First-principles data

Q: What does diffusion Monte Carlo on cohesion (with LDA's fixed nodes, against r²SCAN) give for cubic Cs₂O in Fm3̄m?
A: The cohesive energy correction ΔE_coh from diffusion quantum Monte Carlo is 0.05 eV/atom.

Task: estimate the diffusion Monte Carlo on cohesion (with LDA's fixed nodes) result for LiCaN in Pnma.
Answer: DMC cohesive energy 3.46 eV/atom

Task: estimate the DFT (r2SCAN) result for the cubic Ti₄Os₃Be(211) surface in Im3̄m.
Answer: surface energy σ 3.12 J m-2

Q: What does DFT (r2SCAN) give for cubic Co₃SnB in Pm3̄m?
A: The site magnetic moment (max.) is 1.01 μB, the spontaneous magnetization is 0.57 T, the absolute value of the spin polarization at EF is 14 % and the E(lowest non-FM order) − E(FM) is 18 meV per magnetic atom.